{"compound": "Ga₅As₃Se₃", "space_group": "No. 25", "system": "vacant Ga site (Va_Ga), Wyckoff 1a (0, 0, 0), at the chemical potential limit that most favors the defect", "method": "r2SCAN+rVV10 with HSE06 band edges", "remark": "further charges may be stable", "formation energy with Fermi level at valence band top (charge +1) [eV]": 2.41, "formation energy with Fermi level at valence band top (charge 0) [eV]": 3.04, "formation energy with Fermi level at valence band top (charge -1) [eV]": 3.25, "formation energy with Fermi level at valence band top (charge -3) [eV]": 3.98}
{"compound": "Bi₂MgS₄(001) surface", "space_group": "No. 12", "system": "outermost layer S, subsurface Bi, from the bulk band edges", "method": "HSE06 hybrid DFT", "ionization energy [eV]": 5.71}